DFT results

bare Ge(111), with adatoms and rest atoms (2×2), surface Ge atom (bonded to 4 Ge; 1.4 Å below the surface's top heavy atom; one of 9 alike) by r²SCAN+rVV10 (remark: the real surface's full reconstruction is left out) → smallest bond length d(Ge–Ge) 2.49 Å, max. Ge-Ge bond distance 2.63 Å